Computed values

| Compound | Space group | Functional | Mean atomic volume [A^3/atom] |
|---|---|---|---|
| YKCs2Br6 | Fm-3m | r²SCAN | 41 |